Simulation summary

When the (11-20) surface of Ni2ZnSi2 [P-3m1] (no spin) is calculated with r²SCAN, the surface energy σ is 1.32 J/m². When a Sr2La2Cr3MoO12(11-3) slab [C2/m] is calculated with r²SCAN, the surface energy σ is 1.40 J/m². We ran r²SCAN on a Heusler Fe2TiSn(331) slab and found that its surface energy σ is 1.78 J/m². When a TlBa5I4(001) slab [I4/m] is calculated with r²SCAN, the surface energy σ is 0.27 J/m². We ran r²SCAN+rVV10 on the (111) surface of Rb2AlF5 [P4/mmm] and found that its surface energy σ is 0.43 J/m². When the (110) surface of Mg2Si [Fm-3m] is calculated with r²SCAN+rVV10, the surface energy σ is 0.97 J/m². We ran r²SCAN on a Ga8SiO14(013) slab [Pmc2_1] (remark: perhaps lowered by a distortion) and found that its surface energy σ is 1.14 J/m². When an YRhGa(100) slab [Pnma] is calculated with r²SCAN, the surface energy σ is 1.46 J/m². We ran r²SCAN+rVV10 on a mullite-type Bi2Al4O9(001) slab and found that its surface energy σ is 1.10 J/m². When a Cd5Se4S(010) slab [Imm2] is calculated with r²SCAN+rVV10, the surface energy σ is 0.48 J/m². When a NaHf3S6(001) slab [C2/m] is calculated with r²SCAN+rVV10, the surface energy σ is 0.30 J/m². We ran PBEsol on an Ag4SiO4(101) slab [P4_2/n] and found that its surface energy σ is 0.56 J/m². We ran r²SCAN+U on a Ca2FeCrO5(010) slab [Pnma] (remark: may be polar) and found that its surface energy σ is 1.48 J/m². We ran r²SCAN on a HfNb2Mo(101) slab [Immm] and found that its surface energy σ is 2.43 J/m². When a zinc-blende AlSb(211) slab is calculated with r²SCAN (remark: may be polar), the surface energy σ is 0.90 J/m². We ran r²SCAN+rVV10 on a SnSiTe2(110) slab [Pm] and found that its surface energy σ is 0.28 J/m². When a Nd2Rh2Pd4B(100) slab [P4/mmm] is calculated with r²SCAN, the surface energy σ is 1.70 J/m². We ran r²SCAN on a TaPt3(001) slab [Pmmn] and found that its surface energy σ is 1.95 J/m². We ran r²SCAN+rVV10 on a K2TeS2(001) slab [Cmc2_1] and found that its surface energy σ is 0.34 J/m². We ran r²SCAN on the (210) surface of MgCo2O4 [Fd-3m] (no spin) (remark: may be polar) and found that its surface energy σ is 2.39 J/m². We ran r²SCAN on a K3NaCr2O8(11-2) slab [C2/c] (spin polarisation off) and found that its surface energy σ is 0.38 J/m². We ran r²SCAN+rVV10 on a KLaTe2(10-17) slab [R-3m] and found that its surface energy σ is 0.44 J/m². When the (22-1) surface of LuMoO4 [P-1] is calculated with r²SCAN (remark: perhaps lowered by a distortion), the surface energy σ is 1.21 J/m². When a MgSc2O4(100) slab [Cmce] is calculated with r²SCAN (remark: perhaps lowered by a distortion), the surface energy σ is 2.58 J/m². We ran r²SCAN+rVV10 on a Li5PSe4Cl2(010) slab [Cm] and found that its surface energy σ is 0.35 J/m². When a stannite Ag2ZnSnS4(112) slab is calculated with r²SCAN, the surface energy σ is 0.49 J/m². We ran r²SCAN on a HoPt(211) slab [Pnma] and found that its surface energy σ is 1.34 J/m². When a Mg3Zr2O7(001) slab [Cmcm] is calculated with r²SCAN, the surface energy σ is 0.99 J/m². We ran r²SCAN+rVV10 on a Mo2SeS3(001) slab [P2_1/m] and found that its surface energy σ is 0.19 J/m². We ran r²SCAN on a ScRhSi2(112) slab [Pnma] and found that its surface energy σ is 1.81 J/m². When an YAlGeO5(100) slab [Pbam] is calculated with r²SCAN, the surface energy σ is 1.56 J/m². We ran r²SCAN on a K3NO4(010) slab [Pnma] and found that its surface energy σ is 0.52 J/m².